Relaxed structures from a DFT study of an As vacancy near the interface of Al2O3 on Ga-terminated GaAs(001)

They can include metastable forms and reference structures, such as a clean host or a free molecule. Learned potentials proposed many of the starting structures, and made any amorphous part.

A periodic cell (Al56As47Ga56H2O95, net moment 1 μB), relaxed in r2SCAN:
256
Lattice="11.3358 0 0 0 11.3358 0 -0.0466 0.1965 31.2178" pbc="T T T"
Ga 8.671 8.716 0.168
Ga 2.572 8.842 0.242
Ga 8.163 2.761 0.267
O 1.723 4.1 0.256
Ga 5.796 5.53 0.323
Ga 0.133 11.278 0.317
Ga 5.267 0.496 0.5
Ga 2.863 2.927 0.99
As 9.811 4.317 1.397
As 1.257 7.18 1.488
As 7.062 7.294 1.493
As 4.097 10.083 1.718
As 9.894 10.088 1.746
As 1.335 1.359 1.924
As 6.958 1.497 1.893
As 4.364 4.477 1.956
Ga 8.459 5.775 2.93
Ga 11.223 2.997 3.001
Ga 5.612 8.639 3.016
Ga 2.7 5.882 3.053
Ga 11.298 8.572 3.068
Ga 8.449 0.078 3.206
Ga 2.781 0.045 3.312
Ga 5.7 3.019 3.346
As 9.844 1.6 4.521
As 1.33 4.386 4.46
As 9.847 7.166 4.462
As 4.164 7.271 4.485
As 7.001 9.995 4.545
As 4.206 1.548 4.621
As 7.126 4.494 4.597
As 1.319 9.965 4.612
Ga 11.25 0.143 5.942
Ga 2.748 2.994 5.945
Ga 11.277 5.795 5.912
Ga 5.598 5.881 5.945
Ga 8.449 8.582 5.932
Ga 5.624 0.116 5.999
Ga 8.466 2.993 5.982
Ga 2.794 8.626 6.006
As 4.195 4.415 7.339
As 1.36 1.539 7.363
As 7.042 1.56 7.378
As 9.873 4.401 7.377
As 1.351 7.204 7.371
As 6.993 7.29 7.427
As 9.84 10.043 7.357
As 4.201 10.057 7.42
Ga 2.784 0.134 8.827
Ga 8.405 0.094 8.798
Ga 5.562 2.942 8.766
Ga 11.294 2.975 8.755
Ga 2.8 5.826 8.776
Ga 8.442 5.834 8.764
Ga 11.282 8.648 8.79
Ga 5.638 8.763 8.932
As 1.343 4.412 10.138
As 4.197 1.55 10.236
As 9.917 1.461 10.173
As 6.976 4.405 10.174
As 4.202 7.243 10.224
As 9.817 7.261 10.196
As 1.375 10.036 10.247
As 6.989 10.268 10.408
Ga 8.706 3.179 11.3
Ga 2.716 2.979 11.528
Ga 11.315 5.86 11.544
Ga 8.409 8.688 11.637
Ga 11.314 0.096 11.712
Ga 5.595 5.834 11.664
Ga 2.828 8.651 11.701
Ga 5.673 0.557 12.054
As 4.161 4.316 12.93
As 9.956 4.364 12.952
As 1.419 1.542 13.053
As 1.378 7.149 13.057
As 6.999 7.272 13.067
As 9.88 9.987 13.088
As 4.321 10.08 13.079
Ga 5.515 2.581 14.04
Ga 8.43 5.708 14.261
Ga 2.804 5.66 14.45
Ga 2.88 0.11 14.464
Ga 11.292 2.927 14.45
Ga 11.292 8.554 14.513
Ga 8.36 11.322 14.496
Ga 5.556 8.609 14.641
As 6.916 4.215 15.379
As 9.872 1.456 15.8
As 9.819 6.983 15.816
As 1.565 9.923 15.784
As 4.16 1.611 15.924
As 1.366 4.289 15.944
As 4.016 7.14 15.9
As 7.118 9.902 16.135
Ga 8.207 2.865 16.854
Ga 0.231 0.169 16.973
Ga 5.623 5.674 16.959
Ga 5.816 0.358 17.204
Ga 0.163 5.948 17.312
Ga 8.194 7.936 17.354
Ga 2.394 2.695 17.584
Ga 2.645 8.547 17.684
O 6.986 1.753 17.869
O 6.669 7.003 17.916
O 0.895 7.65 17.897
H 5.076 4.614 17.984
O 1.322 1.204 18.183
O 8.683 3.688 18.42
O 11.176 10.382 18.431
O 4.332 8.363 18.619
O 4.779 11.211 18.674
Al 11.097 8.673 18.808
O 11.251 5.053 18.91
O 9.427 7.958 18.865
O 2.829 3.862 18.983
O 2.334 9.944 19.212
Al 7.538 2.411 19.472
Al 5.812 7.554 19.488
Al 10.018 3.851 19.649
Al 1.133 11.257 19.551
Al 4.049 9.72 19.768
Al 5.209 0.77 20.088
O 6.388 3.75 20.074
Al 4.383 4.024 20.064
Al 1.378 4.725 20.115
O 4.901 6.015 20.177
O 6.919 0.734 20.302
O 9.134 2.282 20.272
O 0.338 3.144 20.339
O 1.877 6.577 20.268
O 7.329 6.884 20.386
O 6.07 9.279 20.407
Al 8.868 7.664 20.581
O -0.018 8.58 20.586
O 4.349 2.208 20.681
O 9.046 4.887 20.846
Al 7.236 5.169 20.793
O 10.899 11.265 20.77
O 1.86 0.854 21.003
Al 3.463 6.668 21.021
O 3.837 8.416 21.146
O 8.734 9.347 21.107
Al 7.326 10.479 21.184
O 4.292 10.99 21.174
Al 9.735 1.113 21.338
O 3.075 4.63 21.261
Al 0.576 7.055 21.402
O 0.309 5.274 21.647
Al 10.402 9.786 21.585
Al 0.899 2.184 21.661
Al 3.396 1.153 21.811
O 9.877 7.114 22.046
O 8.562 0.232 22.215
Al 5.016 9.255 22.231
Al 9.991 5.242 22.384
O 6.753 5.19 22.511
O 10.762 1.833 22.611
O 2.156 2.729 22.815
O 6.468 10.308 22.829
O 3.541 6.531 22.898
Al 2.971 4.464 23.02
O 1.047 7.664 23.014
O 6.034 7.855 23.026
O 6.669 2.095 23.255
O 9.015 3.84 23.306
Al 5.386 6.17 23.314
O 10.746 9.675 23.322
O 3.984 0.83 23.455
Al 7.224 3.781 23.499
O 4.623 4.354 23.608
O 3.716 9.387 23.593
Al 7.655 0.336 23.745
Al 10.643 7.604 23.824
Al 2.646 7.897 23.783
Al 9.839 2.444 23.995
O 10.631 5.807 24.023
Al 7.13 8.852 24.076
O 1.485 0.68 24.278
Al 5.33 1.605 24.27
Al 0.373 10.66 24.469
Al 3.074 10.877 24.456
Al 1.533 2.562 24.608
O 2.027 4.431 24.556
O 8.24 10.18 24.56
O 8.768 7.798 24.68
O 8.755 1.385 24.836
O 11.152 3.073 24.959
O 1.754 9.682 25.017
O 6.807 4.201 25.149
O 5.286 6.272 25.07
O 6.416 0.486 25.208
Al 4.993 4.441 25.396
Al 10.863 4.793 25.401
O 4.672 2.634 25.513
O 2.323 7.173 25.466
Al 9.473 9.376 25.5
O 11.013 8.158 25.572
O 6.102 8.949 25.614
O 10.6 10.771 25.823
O 3.978 11.381 25.94
Al 2.241 5.451 26.013
Al 1.331 8.453 26.23
O 9.383 5.124 26.332
Al 5.841 7.326 26.331
Al 7.787 1.149 26.416
O 2.023 2.299 26.374
Al 5.643 10.516 26.374
Al 8.954 7.092 26.5
Al 3.697 1.718 26.603
O 3.751 4.854 26.647
Al 7.593 4.564 26.704
O 0.621 5.226 26.738
O 7.328 6.498 26.809
O 7.921 2.78 27.04
O 8.866 8.907 27.096
O 4.602 7.229 27.58
Al 10.535 11.086 27.551
O 6.675 11.492 27.616
O 9.072 0.685 27.806
Al 0.86 2.299 27.774
O 6.05 4.523 27.804
O 2.084 9.011 27.756
O 4.829 9.833 27.857
O 0.697 0.554 28.02
O 10.673 3.162 27.993
O 9.935 6.913 27.998
Al 10.397 5.173 28.103
O 4.348 1.679 28.218
Al 4.509 5.533 28.258
Al 9.012 2.655 28.431
Al 3.741 8.533 28.395
O 11.004 9.697 28.51
O 8.632 4.513 28.757
Al 9.651 8.547 28.763
Al 4.833 11.315 28.776
Al 1.421 10.354 28.917
O 1.856 2.84 29.124
O 3.044 5.375 29.13
Al 7.691 11.462 29.221
Al 6.956 4.87 29.291
O 3.022 11.294 29.297
Al 3.136 1.724 29.537
O 0.1 5.354 29.584
O 5.694 6.054 29.727
O 8.422 9.849 29.715
Al 1.712 4.579 29.796
O 8.283 1.855 29.885
O 3.507 8.485 30.076
O 6.008 11.462 30.095
H 10.781 0.984 30.4
O 9.785 7.735 30.474
O 1.168 10.157 30.707
O 6.903 4.242 30.93
O 3.937 1.99 31.061
Ga 10.861 6.271 31.143

A periodic cell (Al56As47Ga56H2O95, charge -3), relaxed in r2SCAN:
256
Lattice="11.3358 0 0 0 11.3358 0 -0.0466 0.1965 31.2178" pbc="T T T"
O 1.748 4.095 0.238
Ga 8.675 8.708 0.179
Ga 2.575 8.838 0.247
Ga 8.172 2.756 0.281
Ga 5.804 5.515 0.347
Ga 0.138 11.273 0.332
Ga 5.274 0.488 0.505
Ga 2.871 2.923 1.001
As 9.825 4.301 1.394
As 1.273 7.165 1.481
As 7.077 7.276 1.496
As 4.114 10.069 1.707
As 9.907 10.071 1.749
As 1.351 1.345 1.927
As 6.976 1.471 1.886
As 4.378 4.456 1.974
Ga 11.231 2.973 3.029
Ga 8.474 5.747 2.954
Ga 5.628 8.626 3.035
Ga 2.713 5.869 3.078
Ga 11.32 8.549 3.082
Ga 8.464 0.055 3.227
Ga 2.808 0.028 3.323
Ga 5.715 2.981 3.365
As 9.859 1.57 4.53
As 1.345 4.364 4.461
As 9.871 7.135 4.456
As 4.184 7.256 4.486
As 4.228 1.519 4.635
As 7.148 4.448 4.599
As 1.354 9.936 4.604
As 7.018 9.974 4.553
Ga 11.29 5.761 5.943
Ga 8.474 8.55 5.948
Ga 5.649 0.094 6.047
Ga 11.291 0.112 5.956
Ga 8.471 2.941 6.027
Ga 2.763 2.97 5.973
Ga 5.614 5.838 5.951
Ga 2.829 8.614 6.04
As 4.211 4.39 7.34
As 9.887 10.002 7.336
As 1.385 1.508 7.367
As 7.06 1.522 7.426
As 9.895 4.356 7.385
As 1.381 7.172 7.372
As 7.023 7.226 7.395
As 4.228 10.032 7.448
Ga 5.527 2.902 8.837
Ga 11.292 2.911 8.793
Ga 2.82 5.794 8.81
Ga 8.434 5.759 8.788
Ga -0.012 8.62 8.811
Ga 8.446 11.334 8.837
Ga 2.86 0.185 8.888
Ga 5.726 8.711 8.928
As 1.376 4.348 10.15
As 9.886 1.474 10.176
As 7.024 4.336 10.18
As 4.22 7.239 10.226
As 9.865 7.183 10.169
As 1.423 10.02 10.246
As 4.349 1.417 10.345
As 6.981 10.206 10.389
Ga 2.786 2.861 11.484
Ga 8.419 8.633 11.54
Ga 8.325 2.761 11.597
Ga 5.621 5.778 11.615
Ga 11.299 5.761 11.558
Ga 11.296 0.084 11.655
Ga 2.915 8.701 11.772
As 4.098 4.339 12.912
As 9.87 4.262 12.864
As 4.502 10.217 12.947
As 1.41 1.509 13.043
As 1.365 7.152 13.013
As 7.011 7.241 13.03
As 9.907 9.911 13.041
Ga 6.979 1.419 13.168
Ga 8.466 5.694 14.212
Ga 5.36 2.817 14.293
Ga 11.24 2.921 14.39
Ga 2.71 5.64 14.38
Ga 8.356 11.196 14.413
Ga 2.943 11.403 14.38
Ga -0.013 8.545 14.474
Ga 5.521 8.644 14.519
As 6.954 4.312 15.5
As 9.842 1.39 15.742
As 4.084 7.034 15.791
As 9.807 7.003 15.797
As 1.596 9.926 15.777
As 1.315 4.266 15.928
As 4.044 1.622 16.011
As 7.089 9.879 16.113
Ga 8.201 2.797 16.843
Ga 0.199 0.142 16.961
Ga 5.666 5.69 17.028
Ga 5.762 0.338 17.167
Ga 0.117 5.929 17.273
Ga 8.202 7.987 17.337
Ga 2.735 8.31 17.404
Ga 2.34 2.675 17.577
O 6.94 1.731 17.892
O 0.945 7.602 17.875
O 6.653 7.078 17.951
H 5.028 4.67 18.082
O 1.197 1.242 18.211
O 8.675 3.628 18.428
O 11.096 10.389 18.427
O 4.239 8.35 18.628
O 4.737 11.129 18.655
O 9.482 7.958 18.847
Al 11.184 8.678 18.782
O 11.215 5.055 18.912
O 2.76 3.857 19.01
O 2.174 10.017 19.367
Al 7.519 2.413 19.47
Al 5.816 7.609 19.507
Al 1.039 11.323 19.567
Al 9.986 3.853 19.655
Al 3.844 9.705 19.734
Al 5.208 0.697 20.035
Al 4.37 3.987 20.027
O 6.373 3.755 20.094
Al 1.348 4.721 20.071
O 4.958 6.069 20.222
O 6.909 0.698 20.307
O 9.085 2.303 20.336
O 1.88 6.548 20.274
O 0.289 3.156 20.364
O 7.361 6.91 20.39
Al 8.908 7.675 20.542
O 6.087 9.254 20.462
O 4.35 2.157 20.616
O -0.02 8.561 20.585
Al 7.198 5.205 20.786
O 10.873 11.286 20.785
O 9.024 4.901 20.852
O 1.824 0.915 21.043
Al 3.474 6.654 21.008
O 8.749 9.352 21.105
O 3.788 8.415 21.151
Al 7.334 10.467 21.188
O 4.277 10.956 21.164
O 3.142 4.634 21.269
Al 9.716 1.127 21.365
Al 0.587 7.052 21.398
Al 10.416 9.78 21.564
Al 0.882 2.239 21.698
O 0.309 5.277 21.66
Al 3.406 1.117 21.751
O 9.878 7.125 22.055
O 8.549 0.235 22.233
Al 5.006 9.276 22.17
Al 9.981 5.26 22.375
O 6.743 5.213 22.52
O 10.747 1.838 22.643
O 6.459 10.32 22.839
O 2.102 2.815 22.854
O 3.528 6.535 22.907
Al 2.962 4.502 23.026
O 1.045 7.677 23.013
O 6.007 7.874 23.028
O 6.661 2.122 23.253
O 9.009 3.863 23.32
Al 5.375 6.188 23.309
O 10.741 9.692 23.313
O 3.963 0.871 23.425
Al 7.219 3.807 23.497
O 4.614 4.366 23.628
O 3.707 9.417 23.577
Al 7.635 0.353 23.743
Al 10.636 7.618 23.807
Al 2.65 7.92 23.762
Al 9.826 2.469 24.012
O 10.624 5.826 24.025
Al 7.099 8.884 24.06
O 1.476 0.713 24.282
Al 5.31 1.64 24.25
Al 3.061 10.907 24.431
Al 0.361 10.692 24.45
Al 1.523 2.606 24.614
O 2.016 4.483 24.581
O 8.218 10.201 24.576
O 8.759 7.819 24.675
O 8.74 1.402 24.839
O 11.14 3.097 24.979
O 1.74 9.713 25.003
O 5.287 6.289 25.07
O 6.392 0.514 25.196
O 6.807 4.217 25.155
Al 4.994 4.461 25.403
Al 10.872 4.822 25.402
O 4.666 2.651 25.518
O 2.33 7.208 25.466
Al 9.464 9.39 25.488
O 11.006 8.172 25.562
O 6.088 8.969 25.612
O 10.593 10.786 25.811
O 3.962 11.402 25.92
Al 2.243 5.491 26.031
Al 1.323 8.483 26.21
O 9.385 5.141 26.33
Al 5.843 7.345 26.325
Al 7.778 1.159 26.41
O 2.018 2.322 26.375
Al 5.629 10.541 26.359
Al 8.955 7.111 26.492
Al 3.687 1.731 26.597
Al 7.597 4.58 26.71
O 3.754 4.88 26.652
O 0.618 5.259 26.749
O 7.329 6.518 26.807
O 7.913 2.79 27.037
O 8.867 8.924 27.09
Al 10.53 11.094 27.541
O 4.612 7.25 27.581
O 6.679 11.497 27.597
O 2.075 9.031 27.739
O 9.072 0.697 27.791
Al 0.853 2.31 27.772
O 6.046 4.538 27.798
O 4.81 9.858 27.839
O 0.691 0.564 28.008
O 10.666 3.172 27.991
O 9.929 6.93 27.993
Al 10.393 5.191 28.103
O 4.342 1.685 28.211
Al 4.506 5.555 28.266
Al 9.006 2.66 28.428
Al 3.73 8.551 28.378
O 11 9.708 28.5
O 8.618 4.525 28.739
Al 9.643 8.561 28.768
Al 4.813 11.322 28.781
Al 1.411 10.361 28.92
O 1.859 2.856 29.109
O 3.011 5.419 29.094
Al 7.686 11.464 29.217
Al 6.944 4.864 29.295
O 3.006 11.311 29.286
Al 3.131 1.738 29.539
O 0.091 5.358 29.582
O 5.672 6.035 29.737
O 8.42 9.852 29.706
Al 1.708 4.596 29.788
O 8.277 1.854 29.87
O 3.499 8.511 30.054
O 6.005 11.46 30.077
H 10.793 0.969 30.397
O 9.786 7.739 30.464
O 1.168 10.151 30.7
O 6.905 4.227 30.923
O 3.951 1.992 31.048
Ga 10.862 6.273 31.16

A periodic cell (Al56As47Ga56H2O95, charge -4, net moment 1 μB), relaxed in r2SCAN:
256
Lattice="11.3358 0 0 0 11.3358 0 -0.0466 0.1965 31.2178" pbc="T T T"
O 1.748 4.076 0.23
Ga 8.648 8.725 0.151
Ga 8.185 2.753 0.284
Ga 2.562 8.824 0.264
Ga 0.134 11.259 0.346
Ga 5.818 5.498 0.353
Ga 5.269 0.488 0.518
Ga 2.866 2.918 1.018
As 9.841 4.29 1.389
As 1.268 7.139 1.488
As 7.079 7.272 1.497
As 4.11 10.063 1.714
As 9.897 10.053 1.751
As 1.356 1.327 1.938
As 6.98 1.463 1.886
As 4.384 4.446 1.982
Ga 8.475 5.725 2.943
Ga 11.216 2.942 3.032
Ga 5.618 8.607 3.035
Ga 2.727 5.872 3.089
Ga 11.327 8.538 3.079
Ga 8.467 0.045 3.231
Ga 2.808 11.349 3.334
Ga 5.718 2.97 3.368
As 1.345 4.348 4.456
As 9.869 7.123 4.454
As 4.193 7.243 4.516
As 4.226 1.51 4.644
As 9.86 1.548 4.555
As 7.151 4.434 4.608
As 1.352 9.924 4.62
As 7.015 9.961 4.553
Ga 11.289 5.745 5.936
Ga 8.473 8.535 5.948
Ga 5.648 0.08 6.05
Ga 11.289 0.092 5.976
Ga 8.465 2.923 6.035
Ga 2.754 2.963 5.978
Ga 5.621 5.821 5.965
Ga 2.827 8.601 6.051
As 1.383 1.497 7.382
As 7.053 1.508 7.44
As 9.892 4.344 7.389
As 4.207 4.376 7.353
As 1.375 7.157 7.38
As 7.029 7.211 7.407
As 9.883 9.983 7.352
As 4.228 10.021 7.461
Ga 5.519 2.888 8.848
Ga 11.287 2.902 8.798
Ga 8.439 5.748 8.797
Ga 2.812 5.782 8.817
Ga 11.32 8.601 8.821
Ga 8.439 11.318 8.845
Ga 2.866 0.18 8.897
Ga 5.733 8.703 8.93
As 9.875 1.467 10.183
As 1.367 4.339 10.164
As 7.02 4.325 10.186
As 4.217 7.234 10.227
As 9.866 7.168 10.187
As 1.422 10.013 10.251
As 4.353 1.404 10.372
As 6.974 10.197 10.407
Ga 2.781 2.853 11.49
Ga 8.422 8.625 11.544
Ga 8.286 2.724 11.609
Ga 11.287 5.742 11.577
Ga 5.614 5.771 11.612
Ga 11.29 0.079 11.651
Ga 2.927 8.709 11.773
As 9.842 4.238 12.871
As 4.097 4.328 12.917
As 4.521 10.25 12.948
As 1.366 7.146 13.009
As 7.008 7.234 13.03
As 9.9 9.915 13.046
Ga 6.894 1.344 13.111
As 1.397 1.505 13.051
Ga 8.445 5.676 14.218
Ga 5.371 2.806 14.295
Ga 11.223 2.917 14.397
Ga 2.706 5.635 14.371
Ga 8.331 11.212 14.395
Ga 2.939 11.409 14.382
Ga -0.005 8.549 14.457
Ga 5.546 8.666 14.506
As 6.925 4.315 15.528
As 9.817 1.39 15.745
As 4.109 7.037 15.75
As 9.8 7.018 15.766
As 1.599 9.921 15.778
As 1.311 4.267 15.933
As 4.031 1.626 16.022
As 7.094 9.895 16.119
Ga 0.18 0.135 16.944
Ga 8.153 2.773 16.852
Ga 5.662 5.726 17.05
Ga 5.721 0.315 17.18
Ga 0.092 5.946 17.232
Ga 8.236 8.013 17.333
Ga 2.766 8.269 17.354
Ga 2.312 2.657 17.579
O 6.89 1.715 17.911
O 6.662 7.133 17.931
O 0.983 7.577 17.876
H 4.958 4.772 18.132
O 1.176 1.233 18.205
O 8.592 3.627 18.434
O 11.075 10.393 18.413
O 4.208 8.331 18.646
O 4.684 11.072 18.658
O 9.545 7.97 18.812
Al 11.246 8.689 18.77
O 11.141 5.062 18.866
O 2.7 3.79 19.088
O 2.09 9.987 19.415
Al 7.456 2.417 19.487
Al 5.888 7.694 19.506
Al 1.002 11.337 19.562
Al 9.887 3.878 19.659
Al 3.749 9.644 19.767
Al 4.343 3.785 20.045
Al 1.232 4.718 19.988
Al 5.192 0.58 20.054
O 6.283 3.75 20.097
O 6.886 0.676 20.32
O 9.027 2.313 20.347
O 0.222 3.155 20.334
O 5.166 6.209 20.312
O 1.951 6.453 20.293
O 7.443 6.991 20.345
Al 8.992 7.693 20.516
O 6.09 9.284 20.484
O 4.334 2.046 20.609
O -0.005 8.531 20.58
Al 7.013 5.324 20.748
O 8.944 4.933 20.836
O 10.857 11.296 20.767
O 1.799 0.929 21.031
Al 3.576 6.584 21.012
O 8.783 9.372 21.076
O 3.758 8.382 21.183
Al 7.359 10.465 21.207
O 4.222 10.894 21.193
O 3.419 4.64 21.314
Al 9.704 1.14 21.354
Al 0.652 7.038 21.389
O 0.264 5.284 21.593
Al 10.444 9.782 21.551
Al 0.869 2.269 21.671
Al 3.372 1.071 21.77
O 9.878 7.147 22.066
O 8.549 0.243 22.234
Al 5 9.27 22.177
Al 9.93 5.283 22.339
O 6.73 5.25 22.523
O 10.744 1.855 22.622
O 2.118 2.84 22.806
O 6.462 10.325 22.844
O 3.559 6.507 22.939
Al 3.058 4.492 23.039
O 1.074 7.667 23.003
O 6.003 7.886 23.052
O 6.664 2.141 23.251
O 9.002 3.879 23.301
O 10.773 9.704 23.293
O 3.972 0.885 23.436
Al 5.397 6.196 23.357
Al 7.209 3.835 23.485
O 3.712 9.417 23.594
Al 7.635 0.365 23.743
O 4.672 4.341 23.709
Al 10.648 7.616 23.786
Al 2.677 7.905 23.751
Al 9.824 2.488 23.991
O 10.639 5.824 23.99
Al 7.101 8.897 24.072
O 1.489 0.729 24.25
Al 5.319 1.67 24.261
Al 0.374 10.709 24.44
Al 3.073 10.91 24.447
Al 1.537 2.621 24.588
O 2.053 4.478 24.56
O 8.232 10.211 24.565
O 8.765 7.826 24.67
O 8.75 1.414 24.825
O 11.153 3.109 24.946
O 1.745 9.744 25.024
O 5.31 6.301 25.113
O 6.4 0.521 25.186
O 6.856 4.245 25.159
Al 10.881 4.832 25.372
Al 5.051 4.463 25.482
O 2.34 7.218 25.456
O 11.019 8.18 25.538
Al 9.478 9.398 25.474
O 4.717 2.649 25.575
O 6.103 8.986 25.633
O 10.6 10.799 25.793
O 3.97 11.409 25.929
Al 2.257 5.495 26.01
Al 1.33 8.491 26.206
O 9.406 5.158 26.307
Al 7.792 1.167 26.399
O 2.027 2.326 26.353
Al 5.868 7.364 26.357
Al 5.642 10.561 26.376
Al 8.974 7.124 26.479
Al 3.693 1.734 26.611
Al 7.637 4.594 26.722
O 3.748 4.888 26.667
O 0.631 5.263 26.714
O 7.355 6.537 26.831
O 7.913 2.797 27.025
O 8.878 8.937 27.073
Al 10.541 11.113 27.524
O 4.621 7.265 27.597
O 6.707 11.506 27.583
O 2.076 9.031 27.742
O 9.097 0.729 27.765
Al 0.859 2.322 27.753
O 6.034 4.555 27.762
O 4.809 9.872 27.849
O 0.702 0.577 27.995
O 10.669 3.183 27.961
O 9.966 6.947 27.964
Al 10.412 5.203 28.071
O 4.329 1.675 28.23
Al 4.493 5.571 28.276
Al 9.014 2.656 28.407
Al 3.728 8.559 28.387
O 11.003 9.723 28.48
O 8.602 4.54 28.685
Al 9.643 8.579 28.748
Al 4.771 11.313 28.818
Al 1.4 10.359 28.928
O 1.862 2.872 29.089
O 2.996 5.449 29.1
Al 7.671 11.484 29.212
Al 6.933 4.856 29.277
O 2.98 11.316 29.308
Al 3.113 1.746 29.555
O 0.09 5.347 29.554
O 5.659 6.013 29.736
O 8.417 9.887 29.678
Al 1.703 4.603 29.788
O 8.275 1.863 29.852
O 3.503 8.538 30.062
O 5.994 11.467 30.076
H 10.805 0.962 30.403
O 9.752 7.765 30.421
O 1.152 10.13 30.702
O 6.915 4.217 30.903
O 3.946 1.995 31.054
Ga 10.829 6.292 31.124
